Ag6Cu5Al in Amm2, neutral O interstitial defect, 36-atom cell, from the pure elements by HSE06 hybrid DFT (remark: doubtful: it includes the strain energy of another functional's geometry) -> formation energy E_f -2.04 eV